Simulation summary

At the DFT-HSE06 level, the (101) surface of Sr2Ag [I4/mcm] (15.8 Å film) (remark: doubtful: it includes the strain energy of another functional's geometry) shows a surface formation energy of 0.40 J m⁻².
According to HSE03, the (100) facet of IrB<sub>2</sub> [Pmmn] (7.8 Å thick film) (remark: doubtful: it includes the strain energy of another functional's geometry) has a surface formation energy of 1.97 J m⁻².
At the PET-OMat-S (machine-learned potential) level, the (110) facet of Ta<sub>2</sub>WCu [P4/mmm] (9.2 Å thick film) shows a surface formation energy of 2.47 J m⁻².
At the DFT-r2SCAN level, the (110) facet of Mg<sub>3</sub>ZrPt<sub>2</sub> [Pmc2<sub>1</sub>] (3.7 Å thick film) shows a surface formation energy of 1.39 J m⁻².
At the mBEEF level, the (100) facet of Pd<sub>4</sub>Au<sub>4</sub>Ag [I4/mmm] (16.9 Å thick film) (remark: doubtful: it includes the strain energy of another functional's geometry) shows a surface formation energy of 1.24 J m⁻².
According to HISS, the (10-10) facet of SrPd<sub>2</sub>In [P6<sub>3</sub>/mmc] (4.0 Å thick film) (remark: doubtful: it includes the strain energy of another functional's geometry) has a surface formation energy of 1.07 J m⁻².
At the DFT-r2SCAN level, the (110) surface of MgLaYAg [P4mm] (7.9 Å film) shows a surface formation energy of 0.95 J m⁻².
At the optB88-vdW level, the (100) facet of ordered Hg<sub>0.6</sub>Zn<sub>0.4</sub>Te [C2] (5.0 Å thick film) shows a surface formation energy of 0.37 J m⁻².